Simulation summary

- OH-terminated α-cristobalite SiO$_{2}$(101) with 4.9 OH nm⁻² as single silanols, reaction Mg-O-H* + AlMe3 → Mg-O-AlMe2* + CH4 (next cycle's ligand exchange; following O-H* + MgCp2 → O-Mg(C5H5)* + CpH and then O-Mg(C5H5)* + H2O → O-Mg(OH)* + CpH; the grafted Mg is bonded to two O and one OH of the surface), 1.63 nm² cell: r2SCAN+rVV10 (remark: includes a rearrangement of the surface; other bonds change too; the reference surface relaxed to a lower form; the starting fragment isn't quite the equation's; the surface rearranged as it relaxed) change in zero-point energy upon adsorption, before any reaction -0.01 eV